[PBE0] Ag₂KPS₄ (space group I-42m): formation energy from the elements = -0.59 eV atom⁻¹